Calculated properties

According to rev-vdW-DF2//r2SCAN+rVV10, the reaction HfCl4 → HfCl3* + Cl* at a full inhibitor layer of acetylacetone (enol) (bound by Hacac → C5H7O2* + H*; 2.6 per nm²), less one molecule per cell, on bare C54-TiSi2(001) (1.57 nm² cell) (remark: not checked against measurements; the slab has a lower form) has a ΔE_rxn (separated reactants → adsorbed products) of -2.56 eV.

At the ωB97M-V/SMD//B3LYP-D4 level, water-induced Si–Si backbond rupture in an aqueous medium at a Si(100) site modeled as Si(OH)F-Si on an edge of a Si10 cage with H termination (extra explicit H2O: 3, medium: pure water, mechanism: direct with no adduct) (remark: this method missed its lab check) shows a Gibbs energy change ΔG for forming the prereaction complex from the separated reactants at 25 °C of 8.0 kJ/mol, a Gibbs energy of the first transition state relative to the separated reactants (Si-O forms, Si-Si breaks and 2 H transfers, 25 °C) of 73.6 kJ/mol, a free energy at 25 °C of the bond-cleaved intermediate with a new group on the centre, relative to the isolated reactants of 50.9 kJ/mol, a G(TS2, 2 H transfers) − G(separated reactants) at 25 °C of 54.6 kJ/mol and a ΔG(separated reactants → product complex) at 25 °C of -85.0 kJ/mol.

According to CCSD(T)//ωB97X-D3(BJ), the gas-phase dissociation BH(NMe2) → B(NMe2) + H (remark: not checked against measurements) has a BDE at 0 K of 2.91 eV.

According to PBEsol on r2SCAN geometries, interstitial H at the extrinsic stacking fault on (0001) in GaN (space group P63mc) (charge +1) (remark: not checked against measurements) has a ΔE_seg (most stable site in or adjacent to the polar fault vs. the side where the guest is lower in energy, < 0 if bound) of 0.018 eV.

At the HSE06 ΔSCF level, an O atom (bonded to 1 H at 1.01 Å, 1 Ga at 1.90 Å and 1 In at 2.17 Å; bonded to the added H; 6.8 Å into the amorphous InGaZnO4 from the interface) at an O vacancy with added H (charge +3; 6.3 Å into the amorphous InGaZnO4 from the interface) in a stack of SiO2 on InGaZnO4 (both amorphous) (remark: atoms' shifts narrowly missed their lab check; one small model of the interface; includes a wider rearrangement of the stack; atoms move off their sites; the passivant doesn't stay bonded at the defect) shows a ΔBE (O 1s, same atom, with defect minus without) of 2.74 eV.

At the PBE0-D3(BJ) on r2SCAN+rVV10 geometries level, one HF molecule in hybrid organosilica glass (SiCOH) with CH2 substituted for one in four bridging oxygens (simulation cell Si32C16O48H32) (remark: not checked against measurements; the glass is a bond-switching model) shows a dissolution energy at the most favourable site (referenced to the free gas, negative for binding, 5-cell median) of -0.52 eV.

According to PBE0-D3(BJ)//ωB97X-D3(BJ), the gas-phase dissociative ionization e⁻ + MoCp2(NH2)2 → MoCp(NH2)2 + Cp⁺ + 2 e⁻ (remark: not checked against measurements; a ground state's spin is unsure) has a reaction threshold energy from thermochemistry at 0 K of 10.49 eV.

According to B2GP-PLYP-D3(BJ)//ωB97X-D3(BJ), the gas-phase dissociative electron attachment e⁻ + PO(OMe) → P(OMe)⁻ + O (remark: not checked against measurements) has a reaction threshold energy from thermochemistry at 0 K of 6.46 eV.

At the rev-vdW-DF2 level, the reaction SiClI* → SiCl* + I* on Ru/Si-terminated CsCl-type RuSi(110) shows a Si–I distance in the transition state, breaking bond of 2.65 angstrom, an imaginary frequency of the transition state (magnitude, rigid slab) of 22 cm^-1, a net QTAIM charge on the adsorbate in the transition state of 0.11 e and a ZPE correction to the forward barrier of -0.01 eV.

According to DFT (r2SCAN), a Ga atom (bonded to 5 O; to 4 O without the defect; 2.49 Å from the defect) at interstitial H (charge -1; as a hydroxyl; nearest metals Ga at 2.2 Å, Zn at 2.2 Å, Ga at 2.5 Å, Zn at 2.6 Å and In at 3.1 Å) in amorphous In-Ga-Zn oxide (In:Ga:Zn = 4:2:3) (remark: such values missed their lab check; a learned potential made the glass; metals trap two of the electrons, and in HSE06 such forms are almost never as stable as charge +1; includes a lasting rearrangement of the glass) has a C_Q(⁷¹Ga) of -7.7 MHz and a η (EFG) of 0.82.

According to HSE06 on r2SCAN+rVV10 geometries, wurtzite GaN with Zn on 12.5% of the cation sites and compensating vacancies on 4.17% of the N sites (stress-free, one quasi-random Ga42Zn6N46 cell, uniform polarization reversal through the layered hexagonal structure) (remark: not checked against measurements) has a ΔEsw (switching barrier) of 416.2 meV per formula unit.

At the r2SCAN-D4//ωB97X-D3(BJ) level, gaseous TaMe (name: methyltantalum) (remark: not checked against measurements) shows a vertical ionization energy of 6.61 eV, an adiabatic IE of 6.58 eV, a vertical electron affinity of 0.70 eV, an adiabatic electron affinity of 0.75 eV and an anion VDE of 0.83 eV.